Simulation summary

PBE+D3(BJ) gives HfZrSSe3 [Pm] a B0 of 37 GPa.